First-principles data

RPBE gives an individual Al atom on the (100) surface of Fe a d_min(adatom–Fe) at the saddle point of the lowest-energy hopping path of 2.35 Å, an elevation above the unadsorbed surface's outermost atom at the activated state of the easiest hop of 1.33 Å, a q_Bader(TS), lowest-barrier hop of 0.72 e and an adatom spin moment magnitude (Hirshfeld) at the lowest-barrier hopping saddle point of 0.16 μ_B.